DFT-HSE06 gives the (Y_Zr–Al_Zr) defect complex in m-ZrO2 (charge -1, spin 1/2, about C1 symmetry, nucleus: Zr with 7 O at 2.08 to 2.22 Å, 3.2 Å from the atom with the most spin) (remark: this charge is never the stable one; the isotropic part is numerically unsure by about 3 MHz; the isotropic part lacks core polarization) a ⁹¹Zr Fermi contact term A_iso of 5.05 MHz.
r2SCAN on HSE06 geometries gives the (Y_Hf–Sc_Hf) defect complex in ordered Hf0.5Zr0.5O2 (Pc) (polar orthorhombic phase, Hf and Zr in alternate (001) planes, charge -1, spin 1/2, about C1 symmetry, nucleus: Zr with 7 O at 2.04 to 2.24 Å, 2.14 Å from the atom with the most spin) (remark: this charge is never the stable one; the isotropic part is numerically unsure by about 3 MHz; the isotropic part lacks core polarization; in a test radical the isotropic part was over 25% off the all-electron value) a ⁹¹Zr Fermi contact term A_iso of 5.91 MHz.